Simulation summary

* C10H18N8S2 (C2/c, no. 15): r2SCAN+rVV10 hole mass (at 15° from the normal to the ab plane) 5.5 m_e, hole mass (at 15° from a) 16 m_e, hole mass (along b) 21 m_e
* Sm5Ru2O12 (C2/m, no. 12): r2SCAN hole mass (along b) 1.3 m_e, hole mass (at 2° from c) 17 m_e
* MgGe(SO4)3 (R3c, no. 161): r2SCAN hole mass (in the ab plane) 16 m_e, hole mass (along c) 5.4 m_e
* PuHO (P4/nmm): r2SCAN hole mass (in the ab plane) 2.8 m_e, hole mass (along c) 1.7 m_e
* Cs2CaZnF6 (P-3m1, no. 164): r2SCAN hole mass (in the ab plane) 23 m_e, hole mass (along c) 44 m_e
* InGa2PaBr8 (P2/m): r2SCAN+rVV10 hole mass (at 6° from c) 1.5 m_e, hole mass (along b) 2.0 m_e, hole mass (at 6° from the normal to the bc plane) 2.5 m_e
* C18H12O6Si (P-1, no. 2): r2SCAN+rVV10 hole mass (at 19° from [1−1−1]) 4.2 m_e, hole mass (at 16° from [111]) 15 m_e, hole mass (at 14° from [01−1]) 35 m_e
* nickelpicromerite (K2Ni(SO4)2·6H2O): r2SCAN+U hole mass (at 11° from a) 5.0 m_e, hole mass (at 11° from the normal to the ab plane) 12 m_e
* NaGaAs (C2/m, no. 12): r2SCAN hole mass (at 21° from c) 0.29 m_e, hole mass (along b) 0.69 m_e, hole mass (at 9° from [101]) 1.7 m_e
* K2Ag2NiCl6 (C2/m, no. 12): r2SCAN+U+rVV10 hole mass (at 5° from c) 1.4 m_e, hole mass (at 5° from the normal to the bc plane) 15 m_e, hole mass (along b) 15 m_e
* NaTl2YCl6 (R-3, no. 148): r2SCAN+rVV10 hole mass (in the ab plane) 3.6 m_e, hole mass (along c) 3.0 m_e
* CsTiW2O8 (C2/m, no. 12): r2SCAN+U hole mass (along b) 15 m_e, hole mass (at 2° from a) 22 m_e
* C22H26CdCl2N6O12 (P-1, no. 2): r2SCAN+rVV10 hole mass (at 19° from [1−10]) 8.9 m_e, hole mass (at 19° from [110]) 21 m_e
* Cs3AuH4 (Imm2, no. 44): r2SCAN+rVV10 hole mass (along c) 1.2 m_e, hole mass (along a) 1.3 m_e, hole mass (along b) 1.5 m_e
* Na3Dy2(BO3)3 (Amm2, no. 38): r2SCAN hole mass (along a) 1.7 m_e, hole mass (along c) 2.6 m_e, hole mass (along b) 6.5 m_e
* AgPt(SO4)2 (C2/m): r2SCAN hole mass (at 14° from [101]) 1.7 m_e, hole mass (along b) 2.9 m_e, hole mass (at 22° from [10−1]) 3.4 m_e